Computed values

YMoO3 in Pnma was studied in HSE (remark: not the ground state), where its computed electronic band gap equals 1.69 eV.
Within SCAN+rVV10, CdGe2I6 in C2/m is found to have an effective mass of electrons of 0.42 m₀.
Within r2SCAN+D3(BJ), HfZr2SeS5 in Cm is found to have a crystal density of 4.786 g cm⁻³, an average nearest-neighbor distance of 2.558 Å, a cell length a of 6.368 Å, a unit cell dimension b of 11.03 Å, a lattice constant c of 5.932 Å and a conventional-cell β of 90.09 °.
zinc-blende CdS in F-43m (biaxial ε_∥ = +0.5%, (110) plane) was studied in r2SCAN-L, where its computed electronic band gap equals 1.29 eV. Experiment gives unstrained CdS (sphalerite, F-43m) a band gap of 2.42 eV (298 K).
Within GGA-PBEsol, Sr4SSe3 in Pmmm is found to have a bulk elastic modulus of 47 GPa.
BaScTe2F in P4/mmm was studied in PET-MAD-S 1.6 (machine-learned potential) (remark: without LO-TO splitting), where its top zone-centre optical mode equals 260 cm⁻¹.
MgPt2Al in P4/mmm was studied in MACE-MPA-0 (machine-learned potential), where its volume equals 15.2 Å3/atom.
Within r²SCAN, ScGaAl2N4 in P-42m is found to have a ΔH_f of -1.33 eV atom⁻¹.
Within HSE, Ru2Ni in P-3m1 (biaxial ε_∥ = +1.6%, (0001) plane) is found to have a computed electronic band gap of 0.00 eV.
Ti4NbCo5 in P4/mmm was studied in AM05, where its magnetization M equals 0.13 Bohr magnetons per atom.
ZnO (biaxial ε_∥ = -0.8%, (11-20) plane) was studied in r²SCAN, where its cell length a equals 3.227 Å, its lattice constant c equals 5.189 Å, its crystal density equals 5.723 g cm⁻³, its average nearest-neighbor distance equals 1.970 Å, its shortest O–X distance (X in the first shell) equals 1.970 Å and its longest center-to-vertex distance in the O coordination polyhedron equals 1.980 Å. When unstrained ZnO (P63mc) is measured, a = 3.25, c = 5.21 Å and the density is 5.61 g/cm³ (theoretical density).
Sr2CaGaN3 in P4/mmm was studied in HSE (remark: doubtful: it includes the strain energy of another functional's geometry), where its ΔH_f equals -0.56 eV atom⁻¹.
Within optB86b-vdW, Ta4InGeN2 in P-6m2 (using the V4InGeN2 cell parameters) is found to have a DOS within ~0.2 eV of E_F of 0.380 states/eV per atom.
AlInGa2S4Se2 in P1 (+2.4% uniaxial strain parallel to [010]) was studied in GGA-PBEsol, where its minimum optical phonon frequency ω_min at the Γ point (imaginary modes negative) equals 39.63 cm⁻¹.
MgAg2GeS4 in P-42m was studied in GGA-PBEsol (remark: doubtful), where its ⟨ε_∞⟩ equals 7.309 and its direction-averaged n(0) equals 2.704.
Within r²SCAN, BaSrCa2N8 in P2 is found to have a computed electronic band gap of 0.00 eV.